First-principles data

With DFT-PBEsol, we obtain for NbS (niobium monosulfide) (P-6m2) a formation energy per atom of -1.10 eV atom⁻¹.
Calculations on GaB<sub>2</sub>P<sub>3</sub> (Imm2) with MS-PBEl yield a formation energy per atom of -0.31 eV atom⁻¹.
With PBEsol+DMFT, we obtain for vanadium dioxide(R) (external pressure of 4.5 GPa) a max. long-lived d moment (PM state) of 0.623 μB, a maximum instantaneous local moment of a d shell of 1.571 μB and a quasiparticle mass enhancement 1/Z of 1.962.
With SevenNet-l3i5 (machine-learned potential), we obtain for Sn<sub>2</sub>GeSi<sub>9</sub> (P3m1) a formation energy per atom of 0.12 eV atom⁻¹.
Calculations on Y<sub>2</sub>CuAl<sub>3</sub> (Cm) with DFT-PBEsol yield a resistivity ρ at 300 K of 48.1 uOhm cm.
Calculations on wurtzite magnesium selenide with DFT-PBEsol yield a volume of 26.2 Å³/atom.
Calculations on 1T-palladium diselenide (P-3m1) (-1% [0001] uniaxial strain) with DFT-HSE06 yield a lowest q = 0 optical phonon frequency ν<sub>opt</sub> (minus sign if imaginary) of 145.7 cm^-1.
With DFT-r2SCAN, we obtain for Pb<sub>3</sub>Ge<sub>2</sub>Si (Imm2) a formation energy per atom of 0.22 eV atom⁻¹.
Calculations on Ag<sub>2</sub>CaSnS<sub>4</sub> (I-42m) with DFT-PBEsol (remark: doubtful) yield a reciprocal of the direction-averaged inverse hole effective mass of 0.709 m_0.
Calculations on ordered Sn<sub>0.5</sub>Ge<sub>0.5</sub>Se<sub>2</sub> (C2) (uniaxial strain ∥ [100]: -3%, transverse dimensions constant) with DFT-HSE06 yield a calculated minimum direct energy gap of 2.418 eV, an E<sub>strained</sub> − E<sub>unstrained</sub> of 2.025 meV per atom and a stress along the uniaxial loading direction (positive for tension) of -0.717 GPa.
With DFT-PBEsol, we obtain for ordered Ta<sub>0.25</sub>Nb<sub>0.75</sub>Pt (Fmm2) a formation energy per atom of -0.67 eV atom⁻¹.
With DFT-PBEsol, we obtain for TiNb<sub>2</sub>Mo<sub>3</sub> (Cmm2) a B<sub>0</sub> of 207 GPa.